DFT results

compound; space group; case; theory; remark; result
LaPd0.75Sc0.25O3; Pnma; random-alloy phase; DFT (r2SCAN); -; "mixing energy per atom (ΔE_mix) 6.6 meV per atom; mixing enthalpy interaction parameter 0.176 eV per shared site; spin magnetisation per atom 0.04 Bohr magnetons per atom; ρ 7.05 g cm⁻³; relative volume deviation from Vegard's law 0.1 %"
(310) γ-lithium phosphate surface; -; top layer 2 Li (out of Li6P2O4), then O, O, Li4P2O4 (out of Li6P2O4) and O, from the bulk band edges; DFT (r2SCAN); -; IP 6.37 eV
defect chalcopyrite Al2HgSe4; -; Vac_Al, site 2b at 0 0 0.5, in the growth that favours it most; r2SCAN with HSE06 band edges; further charges may be stable; formation energy with the Fermi level at midgap 2.49 eV
Pd2La2O5; P42/m; C_O, site 8k at 0.2 0.59 0.24; r2SCAN with HSE06 band edges; -; free-to-bound emission linewidth at room temperature (electron capture in charge state +2) 0.35 eV
Y4P2Se; R-3m; -; r2SCAN+rVV10; -; calculated 1L band gap 0.00 eV
(010) chromium niobate surface; C2/m; top layer CrNbO4, then CrNbO4; r2SCAN+U; -; calculated E_gap at the surface 2.15 eV
B-tantalum pentoxide; -; Cr_Ta, in the growth that favours it most; r2SCAN with HSE06 band edges; -; formation energy with the Fermi level at midgap 1.24 eV
CrTa2O6; P42/mnm; (001) surface, ending in half a plane of CrO2 over TaO2, from the bulk band edges; DFT (r2SCAN); -; EA 4.16 eV